First-principles data

tetragonal FeNi2MgN [P4/mmm]
functional: LDA
calculated band gap: 0.00 eV

monoclinic Sn3PbO8 [Pm]
functional: HSE06
calculated band gap: 1.90 eV

chalcostibite CuSbS2, +3% uniaxial strain along [100], other dimensions held
functional: HSE06
calculated band gap: 1.56 eV
experiment: CuSbS2 (Pnma): band gap 1.5 eV (direct, p-type)

tetragonal ordered In0.5Ga0.25Al0.25P [P-4m2]
functional: SCAN0
calculated band gap: 3.10 eV
experiment: In0.5Ga0.25Al0.25P (alloy, F-43m): band gap 2.25 eV (disordered alloy, at direct-indirect crossover composition)

NaPdPS4 [I4/mcm]
functional: HSE12
calculated band gap: 2.72 eV

triclinic ordered ZnSn0.25Ge0.75N2 [P1]
functional: DD-RSH-CAM
calculated band gap: 3.18 eV

trigonal In2GaTeSe2 [P3m1], -0.8% uniaxial strain along [11-20]
functional: HISS
calculated band gap: 1.01 eV

orthorhombic LuCo2B2 [Fddd]
functional: r²SCAN
calculated band gap: 0.00 eV

orthorhombic Ca4NBiTe [Cmcm]
functional: DD-r2SCANH
calculated band gap: 1.63 eV

tetragonal Y2PtCu [P4/mmm]
functional: HSE06
calculated band gap: 0.00 eV

Ir5Co [P4/mmm]
functional: HSE06
calculated band gap: 0.00 eV

theta-Al2O3 [C2/m], +0.8% uniaxial strain along [100]
functional: HSE06
calculated band gap: 6.56 eV
experiment: unstrained Al2O3 (θ, C2/m): band gap 7.4 eV

trigonal SrMg2PAs [P3m1]
functional: M08-HX
calculated band gap: 3.90 eV

V2Co3Ni [Cmmm], at 2.5 GPa
functional: HSE06
calculated band gap: 0.00 eV

trigonal In3AlN3As [P3m1]
functional: WC
calculated band gap: 0.00 eV

hexagonal Tl3BO3 [P63/m]
functional: HISS
calculated band gap: 2.39 eV